Computed values

Calculations on electrons in the conduction band of tetragonal Mg2HgZnSe4 in I-42m, #121 with HSE06+SOC yield an absolute Seebeck coefficient S(T = 600 K) at doping level N = 1e+18 cm⁻³ of -351 μV/K, an absolute Seebeck coefficient S(T = 600 K) at doping level N = 1e+19 cm⁻³ of -168 μV/K and an absolute Seebeck coefficient S(T = 600 K) at doping level N = 1e+20 cm⁻³ of -52 μV/K. Calculations on electrons in the conduction band of monoclinic HfZrTiPd4As4 in Pm, #6 with r2SCAN+SOC (remark: The undoped crystal's own electrons and holes change the coefficient by 10 μV/K or more up to 10²⁰ per cm³ at 300 K, up to 10²¹ at 600 K and up to 10²¹ at 900 K, and the second set's often at heavier doping and lower temperature too. Those values, of which some even have their sign reversed, hang on the overlap, and on giving electrons and holes the same relaxation time. r2SCAN can close a real gap. HSE06 gives these bands no gap) yield an absolute Seebeck coefficient S(T = 600 K) at doping level N = 1e+18 cm⁻³ of 14 μV/K, an absolute Seebeck coefficient S(T = 600 K) at doping level N = 1e+19 cm⁻³ of 13 μV/K, an absolute Seebeck coefficient S(T = 600 K) at doping level N = 1e+20 cm⁻³ of 4 μV/K and an absolute Seebeck coefficient S(T = 600 K) at doping level N = 1e+21 cm⁻³ of -47 μV/K.